Simulation summary

Co₃Cu₄YO₁₂ (Im3̄) | r²SCAN+U | mean Bader charge (Y) 2.29 e | mean Bader charge (Cu) 1.44 e | mean Bader charge (Co) 1.56 e | mean Bader charge (O) -1.06 e
Mg₃Rb₂SiAs₄ (C222) | r²SCAN+rVV10 | hole mass (along b) 0.50 m_e | hole mass (along a) 0.93 m_e | hole mass (along c) 2.0 m_e
Sc₈CTe₄Se₃ (R3̄m) | DFT (r2SCAN) | energy of formation -1.45 eV per atom
ReTm₆O₁₂ (R3̄) | DFT (r2SCAN) | bulk over shear modulus 2.99 | longitudinal sound speed 5.05 km/s | transverse sound speed 2.43 km/s | mean sound speed 2.73 km/s | Debye temperature 348 K | minimum lattice thermal conductivity 1.0 W/(m K)
AgPd₆Sc₅ (Immm) | DFT (r2SCAN) | unscreened plasma energy of free electrons 4.72 eV | least unscreened plasma energy over polarisations 4.51 eV | lowest plasmon 10.20 eV | plasmonic quality −ε1/ε2 at 633 nm 0.64 | sunlight absorbed by an opaque piece 38 % | daylight through a 10 nm film 51 %
C17H13BrN4O2S (P-1) | r²SCAN+rVV10 | energy of formation -0.09 eV per atom
MnGe2I6 (P-31m) | r²SCAN + SOC | magnetic anisotropy constant -0.023 MJ/m³ | magnetic anisotropy energy -0.046 meV per magnetic atom
CuPd2Te6 (P-31m) | r²SCAN+rVV10 | electrons per atom (filled shells, Cu 3d) 9.7 | band centre from the Fermi level (filled shells, Cu 3d) -3.29 eV | electrons per atom (filled shells, Pd 4d) 9.1 | band centre from the Fermi level (filled shells, Pd 4d) -3.81 eV | electrons per atom (filled shells, Te 5s) 1.9 | band centre from the Fermi level (filled shells, Te 5s) -11.61 eV
CaCu₂P₄O₁₄ (P1̄) | DFT (r2SCAN) | mean Bader basin volume (Ca) 12.6 Å³ | mean Bader basin volume (Cu) 9.0 Å³ | mean Bader basin volume (P) 2.8 Å³ | mean Bader basin volume (O) 15.4 Å³
SrAl₂S₄ (strontium thioaluminate) (Cccm) | DFT (r2SCAN) | mean electron mass 0.70 electron masses
Ga₅Pd₅La₂ (Pmmm) | DFT (r2SCAN) | absorption of a small sphere in water (400 to 700 nm) 24 μm²/μm³ | absorption of a small sphere in water (700 to 1350 nm) 6.0 μm²/μm³
CsAgN₂O₆ (C2/m) | r²SCAN + SOC | valence spin splitting 0.00 meV | valence spin splitting coefficient α 0.00 eV Å | conduction spin splitting 0.00 meV | conduction spin splitting coefficient α 0.00 eV Å